At the HSE06 ΔSCF level, a Ga atom (bonded to 3 N at 1.94 Å; 2.0 Å from the defect's centre; 6.1 Å into the Al0.25Ga0.75N from the interface at the N face (000-1) of GaN) at an N vacancy (charge +1; 6.1 Å into the Al0.25Ga0.75N from the interface at the Ga face (0001) of GaN) in a stack of Al0.25Ga0.75N grown pseudomorphically on GaN(0001) (remark: atoms' shifts narrowly missed their lab check; one small model of the interface; the alloy is an ordered stand-in) shows a change in the same atom's Ga 2p binding energy on introducing the defect of 0.56 eV.
According to r²SCAN, TiSi2 (space group Cmcm) (C49 structure, axes a < c < b, in tension along [010], other stresses relaxed) has an ε_trans (⊥ load, ⊥ [100]) at ε_axial = +26.2% of -3.9 % and an ε_trans (⊥ load, ⊥ [100]) at ε_axial = +27.5% of -4.4 %.